DFT results

[MVS] Y8P3Se4S in R-3m, neutral interstitial Se (Se_{i}), supercell of 32 atoms: DOS within ~0.4 eV of E_F = 0.302 states/eV per atom
[PBEsol] Ni4Y2GeAs3 in P-4m2: DOS within ~0.4 eV of E_F = 0.485 states/eV per atom, G_H = 49.20 GPa, isotropic Young's modulus in the Voigt–Reuss–Hill (VRH) scheme = 132.0 GPa, stiffness matrix element C11 = 188.7 GPa, stiffness matrix element C12 = 106.4 GPa, stiffness matrix element C13 = 115.4 GPa
[HSE06] Zn8Cu4Ag in C2/m, Zn-site Au (Au_{Zn}) (12-fold site), 1-in-16 replacement: DOS within ~0.4 eV of E_F = 0.205 states/eV per atom
[r2SCAN+SOC] Ru2Sr3LiO9 in P-3, Sr-site Ba (Ba_{Sr}) (site 1 of 2), 1-in-9 replacement: DOS within ~0.4 eV of E_F = 0.568 states/eV per atom